First-principles data

Task: estimate the r2SCAN result for Mn10Ge3Si3 (space group P-62m).
Answer: largest atomic moment 3.36 μB, magnetisation 1.60 T, size of the spin polarisation at Fermi level 14 % and lead of parallel spins over the best other order 47 meV per magnetic atom

Task: estimate the r2SCAN+rVV10 result for TiP2O6S (space group Fdd2).
Answer: net moment 0.00 μB per atom